Calculated properties

r2SCAN+rVV10 predicts that BaK2SiTe4 in I-42m has a heat of formation of -1.1 eV atom⁻¹.